## MnP-type zirconium monotelluride, evaluated at temperature T = 600 K
r2SCAN results
remark: metallic, and in good metals electrons carry most of the heat; by r2SCAN, their part is 9.1 W/(m K) at 300 K; the lattice part leaves out scattering by electrons, so may be too high
lattice contribution to the thermal conductivity: 3.5 W/m·K
isotopically pure lattice thermal conductivity: 3.5 W/m·K
polycrystalline lattice thermal conductivity (100 nm grain size): 2.7 W/m·K
lattice component of thermal diffusivity: 2.1 mm²/s
volumetric specific heat at constant volume: 1.65 MJ/(m³ K)
mode-heat-capacity-weighted average anharmonic linewidth as a percentage of frequency: 1.6

## Ag1 As1 Pt1 S2 (space group Cmc21)
r2SCAN results
elastic modulus c11: 151 GPa
elastic modulus c12: 85.1 GPa
elastic modulus c13: 54.5 GPa
elastic modulus c22: 153 GPa
elastic modulus c23: 67.1 GPa
elastic modulus c33: 206 GPa

## Cs6InAs3 (cesium indium arsenide) (space group P21/m)
r2SCAN+rVV10 and r2SCAN results
ν of the strongest IR band: 212 cm^-1
IIR of the strongest band: 268 km/mol
total integrated IR intensity: 1287 km/mol
largest ωLO among the polar modes: 224 cm^-1

## Cr1 S14 Si2 Y6 (space group P1), evaluated at temperature T = 300 K
r2SCAN results
κL along a in a single 100 nm grain: 1.3 W/m·K
single-grain lattice thermal conductivity κl (b axis, 100 nm grain): 1.2 W/m·K
intragranular κ_lat along the c axis (grain size 100 nm): 1.2 W/m·K